Calculated properties

When CaBeSi2As4 (I-4) is calculated with PET-MAD-S 1.6 (machine-learned potential), the B_0 is 59 GPa. When Li2TiTeO6 (R3) is calculated with MACE-MPA-0 (machine-learned potential), the B_0 is 73 GPa. When Ba3SrSn8 (Pmn21) is calculated with PET-OMAD-S (machine-learned potential), the B_0 is 24 GPa. We ran SevenNet-l3i5 (machine-learned potential) on CaPdF6 (Fm-3m) and found that its B_0 is 65 GPa. We ran GAM on ScCuSe2 (P-421m) and found that its B_0 is 53 GPa. When SrAu2Al (R-3m) is calculated with DFT (PBEsol), the B_0 is 64 GPa. We ran r2SCAN+rVV10 on ordered TiS0.4Se1.2Te0.4 (P3m1) and found that its B_0 is 36 GPa. When ordered In0.25Al0.75P0.75Sb0.25 (Pmm2) is calculated with DFT (PBEsol), the B_0 is 72 GPa. We ran BLYP on LiZrRhPb (F-43m) and found that its B_0 is 99 GPa. When Sn8SSe6Te (Cmmm) is calculated with PET-OMAD-S (machine-learned potential), the B_0 is 52 GPa. When Na2YScSe2S2 (P2/m) is calculated with DFT (PBEsol), the B_0 is 47 GPa. We ran MACE-MPA-0 (machine-learned potential) on Mg3CuGa3Ge2 (P-62m) and found that its B_0 is 58 GPa. When Zr3CuZn2 (P4mm) is calculated with MACE-MPA-0 (machine-learned potential), the B_0 is 88 GPa. We ran DFT (PBEsol) on La2PSe (P4/mmm) and found that its B_0 is 80 GPa. We ran DFT (PBEsol) on LuCoH6 (R-3m) and found that its B_0 is 95 GPa. We ran DFT (PBEsol) on TiAu2Cu (P4/mmm) and found that its B_0 is 157 GPa. When BaZn2GeAs (I4mm) is calculated with SevenNet-0 (machine-learned potential), the B_0 is 49 GPa. When AgPbTeF (P4/nmm) is calculated with SevenNet-l3i5 (machine-learned potential), the B_0 is 42 GPa. We ran PET-OMAD-S (machine-learned potential) on Nb2Mo4IrPt (Pm) and found that its B_0 is 249 GPa. When CsKO (R3m) is calculated with MACE-MPA-0 (machine-learned potential) (remark: doubtful: it relaxed to a cell whose proportions differ from the given one's by over 8%), the B_0 is 8 GPa. We ran DFT (PBEsol) on MgLaRh4 (F-43m) and found that its B_0 is 159 GPa. When ordered HgS0.25Se0.75 (Pm) is calculated with DFT (PBEsol), the B_0 is 53 GPa. We ran DFT-LDA on ordered Sn0.5Ge0.4Si0.1 (I-4) and found that its B_0 is 58 GPa. We ran DFT (PBEsol) on BaSiSe3 (C2/m) and found that its B_0 is 29 GPa.